| compound | system | functional | remark | result |
|---|---|---|---|---|
| wurtzite zinc monoxide | Ge_Zn center, charge +2, atom: O with 1 Ge at 1.79 Å and 3 Zn at 2.11 to 2.13 Å, 1.8 Å from the defect | PBEsol ΔSCF on r2SCAN geometries | such values missed their lab check | O 1s core-level shift relative to the perfect crystal 1.91 eV |
| amorphous SiO2 surface with an OH density of 4.1 nm⁻² | reaction Ru(acac)2(CO)2 → Ru(acac)2(CO)* + CO (Ru(acac)2(CO)2 = bis(acetylacetonato)dicarbonylruthenium) at a full inhibitor layer of (dimethylamino)trimethylsilane (bound by SiMe3(NMe2) + H* → SiC3H9* + C2H7N; 2.8 per nm²), 1.45 nm² of surface per supercell | r2SCAN+rVV10 | not checked against measurements; a higher saddle may lie on the way; from a constrained structure, not a true saddle; one patch of a glass that a learned potential made; the slab has a lower form | TS energy relative to separated reactants 2.37 eV; activation energy from the adsorbed state 3.18 eV; transition-state energy difference between the inhibited and uninhibited surfaces (inhibited − uninhibited, each at its best site) 1.56 eV |
| amorphous InGaZnO4 | Ga atom (bonded to 4 O; 3.04 Å from the defect) at an O vacancy holding two H (charge 0; as two H on metals; the missing O was bonded to 1 Ga and 3 Zn; nearest metals Zn at 1.7 Å, Zn at 1.9 Å, Zn at 2.5 Å, Ga at 3.1 Å and In at 3.4 Å) | LAK on r2SCAN geometries | such values missed their lab check; a learned potential made the glass; the sign means little, as η is near 1 | ⁷¹Ga quadrupolar coupling constant C_Q -17.9 MHz |
| gas-phase dissociative electron attachment e⁻ + Ta(NtBu)Br → TaBr + NtBu⁻ | - | PBE0-D3(BJ)//ωB97X-D3(BJ) | not checked against measurements; includes a large, rough spin-orbit shift; a ground state's spin is unsure | 0 K thermochemical threshold energy 5.83 eV |